Calculated properties

Compound	Space group	System	Functional	Remark	Surface energy per unit area [J/m²]
Sc2SBr2	P3m1, No. 156	(01-11) surface	r2SCAN+rVV10	-	0.05
LaMg2P2	P-3m1	(0001) surface	r²SCAN	-	0.77
Al3Ni4Ta	R-3m, No. 166	(01-15) surface, spin polarization neglected	r²SCAN	-	2.05
Ti4BN2	Cmcm, No. 63	(023) surface	r²SCAN	-	2.40
Pd5Sr	P6/mmm, No. 191	(30-31) surface	r2SCAN+rVV10	-	1.63
MoHfSb4	Cm, No. 8	(20-3) surface	r²SCAN	-	0.93
B2AsP	I-42d, No. 122	(211) surface	r²SCAN	may be polar	1.86
Er2Be2GeO7	P-421m	(211) surface	r²SCAN	may be polar	1.57
ScP5O14	Pnma, No. 62	(001) surface	r²SCAN	-	0.33
ScNi2Ge	P63/mmc	(10-16) surface, no spin	r²SCAN	-	1.79
Al2CaGe2O8	P-3, No. 147	(10-11) surface	r²SCAN	-	0.94
AlFe5Mn2	R-3m, No. 166	(10-10) surface	r²SCAN	-	2.11
Ga2MgTe4	I-4, No. 82	(101) surface	r²SCAN	may be polar	0.38
ZrN	P63/mmc	(20-21) surface	r²SCAN	-	2.17
SnMnCaO4	Imma, No. 74	(211) surface	r2SCAN+U	-	1.07
NiGeF6	R-3	(0001) surface	r2SCAN+U	-	0.68
In2Hg2Na	I4/mmm, No. 139	(112) surface	r²SCAN	-	0.34
monoclinic N2O4	P21/c	(100) surface	r2SCAN+rVV10	-	0.10
dichromium tritelluride	P-31c, No. 163	(2-1-11) surface	r²SCAN	-	0.57
α-quartz BeF2	P3121	(11-22) surface	r²SCAN	-	0.84
wurtzite indium(III) nitride	-	(10-10) surface	r²SCAN	-	1.45
Al3Pd2Y	P6/mmm, No. 191	(11-20) surface	r²SCAN	-	1.58
Ag4CdGe2S7	Cc	(100) surface	r2SCAN+rVV10	-	0.50
Al3MnTa2	P63/mmc, No. 194	(11-22) surface	r²SCAN	-	2.16